DFT results

Q: What does r2SCAN+rVV10 give for individual Cr atom on a free-standing 1H-MoS$_{2}$ membrane with a hole of one Mo atom and the six S atoms bonded to it (relaxed adsorption geometry)?
A: The Bader charge of Cr is 0.55 e, the Hirshfeld moment of Cr is 3.98 μB, the net spin moment is 0 μB and the shortest Cr-Mo distance is 3.01 Å.